First-principles data

## Cs2GeF2Br2Cl2 (space group Fmmm, No. 69)
PET-MAD-S 1.6 (machine-learned potential) results
remark: doubtful: the cell and its end members may not have kept one structure
Cs2GeF2Cl4–Cs2GeF2Br4 mixing energy (I4/mmm endmembers as reference): 0.573 meV/atom

## Cs2GeF2Br3Cl (space group Fmm2, No. 42)
PBEsol results
remark: doubtful: the cell and its end members may not have kept one structure
Cs2GeF2Cl4–Cs2GeF2Br4 mixing energy (I4/mmm endmembers as reference): 2.054 meV/atom